crystal & symmetry & functional & result \\
\hline
Zn2ZrMg & P4/mmm & r2SCAN & Re ε_r at 633 nm wavelength 3.4; imaginary dielectric function ε_2(633 nm) 15 \\
TiPu3K4Te8 & R-3m & r²SCAN+rVV10 & mean net atomic charge of K from Bader analysis 0.79 e; mean net atomic charge of Pu from Bader analysis 1.59 e; mean net atomic charge of Ti from Bader analysis 1.50 e; mean net atomic charge of Te from Bader analysis -1.18 e \\
Au2CuZr & Pmmn & r2SCAN & N(E_F) including spin-orbit coupling 0.41 per eV per atom \\
Tl2K3S4 & C2/c & r²SCAN+rVV10 & plasma frequency ω_p 1.23 eV; root-mean-square Fermi velocity 1.83 ×10⁵ m/s; product of resistivity and mean free path 66.2 ×10⁻¹⁶ Ω m²; minimum plasma frequency 0.52 eV; largest principal plasma frequency 1.96 eV; resistivity scaling figure of merit ρλ for the best axis 27.1 ×10⁻¹⁶ Ω m² \\
HfCuCsSe2S & Cmcm & HSE06 & calculated E_gap 1.35 eV \\
Sn2IrSr & Cmcm & r2SCAN & d_NN(Ir–Sn) 2.74 Å; d_NN(Sr–Ir) 3.20 Å \\
K5Na3Br8 & R-3m & r²SCAN+rVV10 & average Bader volume per K atom 21.2 Å3; average Bader volume per Na atom 10.2 Å3; average Bader volume per Br atom 45.7 Å3 \\
RbScS2 & R-3m & r2SCAN & electron effective mass for density of states calculations 1.8 m_0; conduction-band effective DOS at 300 K 6.1e+19 cm⁻³; splitting between the lowest and second-lowest conduction bands 1.51 eV; effective mass of holes 0.77 m_0; effective hole mass for density of states calculations 1.7 m_0; effective valence band density of states (300 K) 5.5e+19 cm⁻³ \\
V3MgO8 & Cm & r²SCAN+U shifted to the HSE06 gap & RI (long-wavelength limit) 2.48; ε_inf 6.14; RI at 589 nm 2.51; long-wavelength birefringence 0.162; 589 nm birefringence 0.890; direct absorption edge (α = 1 μm⁻¹) 1.94 eV \\
C22H18Cl4O4 & C2/m & r²SCAN+rVV10 & m_h* (∥ b) 0.38 m_0; hole effective mass along [100] 3.5 m_0 \\
Rh3ZnO6 & Cmmm & r2SCAN & plasma frequency ω_p 2.34 eV; root-mean-square Fermi velocity 2.15 ×10⁵ m/s; product of resistivity and mean free path 23.2 ×10⁻¹⁶ Ω m²; minimum plasma frequency 1.36 eV; largest principal plasma frequency 3.37 eV; resistivity scaling figure of merit ρλ for the best axis 14.5 ×10⁻¹⁶ Ω m² \\
Cu2Pd3Hf2 & C2/m & r2SCAN & modulus of the copper nuclear quadrupole coupling e²Qq/h 8.55 MHz; highest nuclear quadrupole resonance frequency of copper 4.56 MHz \\
SrAs2 & P2_1/m & r²SCAN+rVV10 & 44 component of the elastic stiffness tensor in Voigt notation 36.1 GPa; 55 component of the elastic stiffness tensor in Voigt notation 20.6 GPa; 66 component of the elastic stiffness tensor in Voigt notation 38.7 GPa; 15 component of the elastic stiffness tensor in Voigt notation -9.1 GPa; 25 component of the elastic stiffness tensor in Voigt notation 10.2 GPa; 35 component of the elastic stiffness tensor in Voigt notation -5.8 GPa \\
Al4GaCo2Zr & I4/mmm & r2SCAN & plasma frequency ω_p 3.21 eV; root-mean-square Fermi velocity 3.98 ×10⁵ m/s; product of resistivity and mean free path 20.1 ×10⁻¹⁶ Ω m²; minimum plasma frequency 1.97 eV; largest principal plasma frequency 3.67 eV; resistivity scaling figure of merit ρλ for the best axis 15.5 ×10⁻¹⁶ Ω m² \\
Cu3O5B & P2_1/c & r2SCAN & number of electrons in occupied 3d states per Cu atom 9.2; mean energy of the filled copper 3d states measured from the valence band edge -2.76 eV; number of electrons in occupied 2p states per B atom 1.0; mean energy of the filled boron 2p states measured from the valence band edge -6.18 eV; number of electrons in occupied 2p states per O atom 5.0; mean energy of the filled oxygen 2p states measured from the valence band edge -4.43 eV \\
Rb4AcU3Te8 & R-3m & r²SCAN+rVV10 & net magnetization 0.56 μB/atom \\
GaZnBa2N & P2_1/m & r²SCAN+rVV10 & modulus of the gallium nuclear quadrupole coupling e²Qq/h 40.9 MHz; highest nuclear quadrupole resonance frequency of gallium 20.7 MHz; V_zz(N) 1.53 ×10²¹ V/m²; (V_xx − V_yy)/V_zz at the N site 0.28; modulus of the nitrogen nuclear quadrupole coupling e²Qq/h 0.754 MHz; highest nuclear quadrupole resonance frequency of nitrogen 0.618 MHz \\
Co2HfSiB & I4mm & r2SCAN & spectral reflectance R(λ) at 450 nm 45 %; spectral reflectance R(λ) at 550 nm 50 %; spectral reflectance R(λ) at 633 nm 54 %; spectral reflectance R(λ) at 650 nm 55 % \\
GeB4O7 & Pmn21 & r2SCAN & electron effective mass 0.91 m_0 \\
YAlTe2 & Pm & r²SCAN+rVV10 shifted to the HSE06 gap & RI (long-wavelength limit) 4.93; ε_inf 24.4; RI at 589 nm 3.54; long-wavelength birefringence 2.769; 589 nm birefringence 1.748; direct absorption edge (α = 1 μm⁻¹) 0.41 eV \\
UCuRbSe3 & Cmcm & HSE06 & calculated E_gap 2.09 eV \\
CaMn2P2O8 & C2/c & r²SCAN+U & electron effective mass for density of states calculations 0.37 m_0; conduction-band effective DOS at 300 K 5.7e+18 cm⁻³; energy difference from the first conduction band to the next with the same spin 0.28 eV; spin splitting between the conduction band edges 0.14 eV; effective mass of holes 41 m_0; effective hole mass for density of states calculations 11 m_0 \\
MgMn5CrP6O24 & P1 & r²SCAN+U shifted to the HSE06 gap & RI (long-wavelength limit) 1.78; ε_inf 3.16; RI at 589 nm 1.83; long-wavelength birefringence 0.118; 589 nm birefringence 0.154; V_d 16 \\
C16H19OP & P2_1 & r²SCAN+rVV10 & E_form -0.14 eV/atom \\
GaTi4SbN2 & P-6m2 & r2SCAN & net magnetization 0.06 μB/atom \\
PdCuKSe5 & P2_1/m & r2SCAN & electron effective mass m_e* along the b direction 1.2 m_0; m_e* (8° from [100]) 1.5 m_0; electron effective mass at 8° from c* 3.5 m_0 \\
AlGaZnTe4 & I-4 & r²SCAN+rVV10 & energy separation between the two highest valence bands 0.00 eV \\
CuGd4LiO8 & Cmmm & r2SCAN & average Bader volume per Li atom 3.4 Å3; average Bader volume per Gd atom 14.2 Å3; average Bader volume per Cu atom 10.6 Å3; average Bader volume per O atom 13.3 Å3 \\
BaB2S4 & Cc & r²SCAN + spin-orbit coupling & spin splitting ΔE_VB 1 meV; conduction-band spin splitting 4 meV \\
TlK3F4 & Amm2 & r2SCAN & d_NN(Tl–F) 2.55 Å; d_NN(K–F) 2.67 Å \\
YbSbI6 & C2 & r²SCAN+rVV10 & maximum sphere-projected spin moment 0.60 μB \\
Y2BaTe4 & Cmcm & r²SCAN+rVV10 & E_hull 28 meV per atom; cohesive energy 4.81 eV/atom; ρ_calc 5.53 g/cm^3; SOC-corrected formation energy -1.813 eV/atom \\